Computed values

A Zn atom (neighbours O at 1.90, 1.90 and 2.02 Å; nearest metal Zn at 3.00 Å; 1.75 Å from the defect) at an O vacancy (charge +1; the missing O was bonded to 2 In, 1 Ga and 1 Zn; nearest metals Zn at 1.8 Å, In at 2.0 Å, Ga at 2.1 Å, In at 3.1 Å and Ga at 3.6 Å) in amorphous InGaZnO4 (cooled at 3 K/ps) was studied in DFT (r2SCAN) (remark: not checked against measurements; a learned potential made the glass; it may ionize in a larger cell; the isotropic part lacks core polarization; this form is never the stable one in HSE06), where its isotropic ⁶⁷Zn hyperfine coupling equals 85.0 MHz, its principal ⁶⁷Zn hyperfine value (smallest in size) equals 74.0 MHz, its principal ⁶⁷Zn hyperfine value (middle in size) equals 82.0 MHz and its principal ⁶⁷Zn hyperfine value (largest in size) equals 97.0 MHz.